TiNbN2 (space group P-6m2), at the lattice parameters of TiMoN2; GGA-PBE; density of states within about 0.2 eV of the Fermi energy: 0.607 states/eV per atom; average electron speed at the Fermi level: 2.489 10⁵ m/s